Computed values

r2SCAN+U run on Ba₅Ti₈ReO₂₃ (No. 1) finished: shear modulus μ = 82 GPa, E-modulus = 204 GPa
r2SCAN+rVV10 run on CSb3 (Pmma) finished: total magnetic moment per atom = 0.00 Bohr magnetons per atom
r²SCAN run on FeSi (No. 14), (012) surface finished: surface formation energy = 2.00 J m⁻²
r²SCAN run on CoS (No. 216), nonmagnetic calculation finished: heat of formation = -0.28 eV/atom [measured: CoS (α): formation enthalpy = -19.8 kcal/mol (298 K)]
r²SCAN run on Cu₃Zn₂O₅ (No. 2) finished: density = 5.89 g/cc, decomposition energy ΔEd (compound minus competing phases) = 59 meV/atom, E_coh = 3.94 eV/atom
r²SCAN run on Cr₅B (No. 47) finished: computed energy band gap = 0.00 eV
r²SCAN run on KTc₄O₈ (No. 12), nonmagnetic calculation finished: computed energy band gap = 0.00 eV
r²SCAN run on Ti₂Co₃CuIn₂ (No. 224) finished: heat of formation = -0.22 eV/atom
r2SCAN+U run on NiVF₄ (No. 65) finished: atomic volume = 11.8 Å3/atom
r2SCAN+U run on Sc3GaO6 (R-3) finished: computed smallest direct gap = 5.06 eV
r²SCAN run on Sr₂MgO₂(SO₄) (No. 67) finished: density = 4.19 g/cc, decomposition energy ΔEd (compound minus competing phases) = 79 meV/atom, E_coh = 5.09 eV/atom
r2SCAN+rVV10 run on AgHg₄SbSe₃ (No. 215) finished: atomic volume = 28.5 Å3/atom